Calculated properties

CoAl2Se4 [P-42m]; r²SCAN+rVV10; computed band-gap energy: 0.83 eV
YBe[BO3(OH)](OH) [P2_1]; HSE06; computed band-gap energy: 6.64 eV
Ba2La2NiAs4 [Fd-3m]; r2SCAN; computed band-gap energy: 0.00 eV
La2PdSiO6 [P-1]; r2SCAN; computed band-gap energy: 2.28 eV
AcCoNi4 [P-6m2]; PBEsol; computed band-gap energy: 0.00 eV
Sb2SiS5 [P-1]; r²SCAN+rVV10; computed band-gap energy: 1.87 eV
MgAlSb [R-3]; r²SCAN+rVV10; computed band-gap energy: 0.00 eV
Y2NbS5 [Pnma]; r²SCAN+rVV10; computed band-gap energy: 0.00 eV
V2SiO4 [Fd-3m]; HSE06; computed band-gap energy: 3.07 eV
Mo3O4F4 [P3m1]; r²SCAN+rVV10; computed band-gap energy: 2.43 eV
CaMg2I6 [P-31m]; HSE06; computed band-gap energy: 4.03 eV
AgInO(AsO4) [P-1]; r²SCAN+rVV10; computed band-gap energy: 0.96 eV
Ba4CaGd3Y4O15 [Pm]; r2SCAN; computed band-gap energy: 1.02 eV
MoMn3AlAs4 [P3m1]; r²SCAN+rVV10; computed band-gap energy: 0.00 eV
wurtzite-derived orthorhombic ZnSnN2 [Pna2_1]; an optimally tuned hybrid with spin-orbit coupling; computed band-gap energy: 1.26 eV
K6Ag6BrF23 [Fmm2]; r2SCAN; computed band-gap energy: 1.08 eV
Ba3Sn3N4 [I4mm]; r2SCAN; computed band-gap energy: 0.00 eV
TiMnAuP [P4/mmm]; r²SCAN+rVV10; computed band-gap energy: 0.00 eV
Fe21Ga7O40 [P1]; r²SCAN+U; computed band-gap energy: 0.76 eV
SrCaCoN2 [C2/m]; HSE06; computed band-gap energy: 1.85 eV
MgF2 [Pn-3m]; HSE06; computed band-gap energy: 8.56 eV [experimental value: MgF2 (P42/mnm): band gap = 12.2 eV]
monoclinic WO2; HSE06; computed band-gap energy: 0.00 eV
BeSiN2 [Pmc21]; HSE06; computed band-gap energy: 6.39 eV
Y2Mg3P4 [R-3m]; r²SCAN+rVV10; computed band-gap energy: 0.86 eV